DFT results

crystal; symmetry; theory; result; experiment
inverse spinel FeMn2O4; Imma; r2SCAN meta-GGA; "density 4.99 g/cm^3; energy relative to competing phases 22 meV atom⁻¹; energy of cohesion 5.13 eV/atom"; -
Sr2NiIrO5; P4/mmm; r2SCAN meta-GGA; "density 7.11 g/cm^3; energy relative to competing phases 116 meV atom⁻¹; energy of cohesion 5.14 eV/atom; density of states at the Fermi energy 0.37 per eV per atom"; -
Si4BiAs3; P-3m1; r²SCAN+rVV10; "density 4.58 g/cm^3; energy relative to competing phases 101 meV atom⁻¹; energy of cohesion 3.86 eV/atom"; -
Hg2Cd; I4/mmm; r2SCAN meta-GGA; "density 11.92 g/cm^3; energy relative to competing phases 8 meV atom⁻¹; energy of cohesion 0.66 eV/atom; density of states at the Fermi energy 0.28 per eV per atom"; -
RbMnHfF7; Cmcm; r²SCAN+U; "density 4.98 g/cm^3; energy relative to competing phases -14 meV atom⁻¹"; -
KLu(CO3)2; C2/c; r²SCAN+rVV10; "density 4.49 g/cm^3; energy relative to competing phases -64 meV atom⁻¹; energy of cohesion 6.14 eV/atom"; -
beryllium metaphosphate (BeP2O6); I-42d; r2SCAN meta-GGA; "density 2.53 g/cm^3; energy relative to competing phases -100 meV atom⁻¹; energy of cohesion 5.57 eV/atom"; -
RhErTe; F-43m; DFT (PBE); "density 9.66 g/cm^3; energy relative to competing phases -69 meV atom⁻¹; density of states at the Fermi energy 0.01 per eV per atom"; -
Y2Si2O7; P41212; r2SCAN meta-GGA; "density 4.29 g/cm^3; energy relative to competing phases 6 meV atom⁻¹; energy of cohesion 6.91 eV/atom"; Y2Si2O7 (phase not stated): density 4.06 g/cm³
FeAl2O7As; Cm; r²SCAN+U; "density 4.02 g/cm^3; energy relative to competing phases 50 meV atom⁻¹"; -
NiNaK2F6; I4/mmm; r2SCAN meta-GGA; "density 3.35 g/cm^3; energy relative to competing phases -30 meV atom⁻¹; energy of cohesion 3.97 eV/atom"; -
Ni2Ti2GeSi; Pmc2_1; DFT (PBE); "density 6.38 g/cm^3; energy relative to competing phases 5 meV atom⁻¹; energy of cohesion 5.49 eV/atom; density of states at the Fermi energy 0.15 per eV per atom"; -